Simulation summary

1. amorphous SiO2 with 4.1 OH per nm², reaction O-H* + Ti(NMe2)4 → O-Ti(NMe2)3* + HNMe2 (Ti(NMe2)4 = tetrakis(dimethylamido)titanium) at a full inhibitor layer of acetic acid (bound by AcOH + OH* → C2H3O2* + H2O; 3.4 per nm²), less one molecule per cell,, 1.45 nm² cell: rev-vdW-DF2//r²SCAN+rVV10 (remark: not checked against measurements; from a constrained structure, not a true saddle; one patch of a glass that a learned potential made; the slab has a lower form) transition-state energy (relative to the separated reactants) -0.73 eV, activation barrier (from the adsorbed state) -0.02 eV, shift of the transition-state energy by the inhibitor (inhibited less uninhibited surface, each at its best site) 0.47 eV
2. bare Ru(0001), reaction [C6H13S]* + HfCp(NMe2)3 → NMe2* + [C6H13S]Hf(C5H5)(NMe2)2 (HfCp(NMe2)3 = (cyclopentadienyl)tris(dimethylamido)hafnium) at a full inhibitor layer of hexanethiol (bound by HexSH → C6H13S* + ½ H2; 5.7 per nm²), 1.57 nm² cell: r²SCAN+rVV10 (remark: not checked against measurements; from a constrained structure, not a true saddle) transition-state energy (relative to the separated reactants) 8.70 eV, activation barrier (from the adsorbed state) 9.18 eV